Calculated properties

RbIF6 (R-3m); PET-MAD-S 1.6 (machine-learned potential); shear modulus (Hill average) 10.32 GPa; Young's modulus (Hill average) 25.88 GPa; elastic constant C11 40.12 GPa; elastic constant C12 13.57 GPa; elastic constant C13 4.55 GPa; elastic constant C33 34.28 GPa
CaAuNiGe2 (I-4m2); r²SCAN+rVV10; formation energy -0.4 eV per atom
Ga2Au2Ba (#139); DFT-r2SCAN; lattice constant a 4.578 Å; lattice constant c 11.07 Å; density 9.600 g/cm³; mean distance to the nearest neighbour 2.815 Å
AuAgCs2Te2 (#187), -0.5% uniaxial strain parallel to [0001]; DFT-r2SCAN; lattice constant a 4.800 Å; lattice constant c 11.19 Å; density 6.144 g/cm³; mean distance to the nearest neighbour 3.159 Å; shortest distance from Te to its first shell of neighbours 2.771 Å; longest distance from Te to its first shell of neighbours 2.771 Å